{"compound": "Ti2V5W2Cd5", "space_group": "P4/mmm", "method": "DFT (r2SCAN)", "maximum local magnetic moment [μB]": 0.67, "J_s [T]": 0.00, "magnitude of the spin polarization at the Fermi level [%]": 0.00, "energy of the lowest non-ferromagnetic order relative to the ferromagnetic state [meV per magnetic atom]": -5}